Simulation summary

## Ge3Si3C2 (Pmm2)
PET-OMat-S (machine-learned potential) results
enthalpy of formation: 0.38 eV per atom

## La2PtGa (P4/mmm, No. 123)
DFT-HSE06 results
remark: doubtful: it includes the strain energy of another functional's geometry
enthalpy of formation: -0.88 eV per atom